* Sc₃InGa₄N₈ (No. 1): PET-MAD-S 1.6 (machine-learned potential) transverse sound velocity vt of the polycrystalline aggregate 3.550 km/s, Debye temperature derived from elastic moduli 503.6 K
* LiAgTa2O6 (R32): r²SCAN transverse sound velocity vt of the polycrystalline aggregate 3.124 km/s, Debye temperature derived from elastic moduli 459.9 K